Calculated properties

binary-encounter-Bethe (BEB) theory on Hartree-Fock orbitals with an ωB97M-V threshold run on gaseous Al(C5Me5)Me, name: methyl(pentamethylcyclopentadienyl)aluminium (remark: this method missed its lab check) finished: peak electron-impact TICS = 30.3 Å²
binary-encounter-Bethe (BEB) theory on Hartree-Fock orbitals with an ωB97M-V threshold run on gaseous GaH2, name: gallium dihydride (remark: this method missed its lab check) finished: peak electron-impact TICS = 4.39 Å²
binary-encounter-Bethe (BEB) theory on G0W0 levels//ωB97X-D3(BJ) run on gaseous GeH2(OH)2, name: dihydroxygermane (remark: this method missed its lab check) finished: peak electron-impact TICS = 7.84 Å²
binary-encounter-Bethe (BEB) theory on G0W0 levels//ωB97X-D3(BJ) run on gaseous PbI4, name: lead tetraiodide (remark: this method missed its lab check; too low, as an outer core shell is left out) finished: peak electron-impact TICS = 26.2 Å²
binary-encounter-Bethe (BEB) theory on G0W0 levels//ωB97X-D3(BJ) run on gaseous NbO(OMe)2, name: dimethoxooxoniobium (remark: not checked against measurements) finished: peak electron-impact TICS = 16.2 Å², electron impact energy at maximum σ_ion = 82 eV
binary-encounter-Bethe (BEB) theory on Hartree-Fock orbitals with an ωB97M-V threshold run on gaseous Si(CF3)4, name: tetrakis(trifluoromethyl)silane (remark: this method missed its lab check; its ionization threshold is unsure) finished: peak electron-impact TICS = 18.0 Å²
binary-encounter-Bethe (BEB) theory on Hartree-Fock orbitals with an ωB97M-V threshold run on gaseous CrO2(OH)(OiPr), name: hydroxo(isopropoxo)dioxochromium (remark: not checked against measurements; its ionization threshold is unsure) finished: peak electron-impact TICS = 15.4 Å², electron impact energy at maximum σ_ion = 94 eV
binary-encounter-Bethe (BEB) theory on Hartree-Fock orbitals with an ωB97M-V threshold run on gaseous Se(SiMe3)2, name: bis(trimethylsilyl)selenium (remark: this method missed its lab check) finished: peak electron-impact TICS = 28.0 Å²
binary-encounter-Bethe (BEB) theory on G0W0 levels//ωB97X-D3(BJ) run on gaseous Pd(OH)(hfac), name: (hexafluoroacetylacetonato)(hydroxo)palladium (remark: not checked against measurements) finished: peak electron-impact TICS = 25.7 Å², electron impact energy at maximum σ_ion = 102 eV
binary-encounter-Bethe (BEB) theory on G0W0 levels//ωB97X-D3(BJ) run on gaseous NHBr, name: bromohydridonitrogen (remark: this method missed its lab check) finished: peak electron-impact TICS = 6.33 Å²
binary-encounter-Bethe (BEB) theory on G0W0 levels//ωB97X-D3(BJ) run on gaseous [LiI]2, name: lithium iodide dimer (remark: this method missed its lab check) finished: peak electron-impact TICS = 15.5 Å²
binary-encounter-Bethe (BEB) theory on G0W0 levels//ωB97X-D3(BJ) run on gaseous GeMe2Cl2, name: dichlorodimethylgermane (remark: this method missed its lab check) finished: peak electron-impact TICS = 16.4 Å²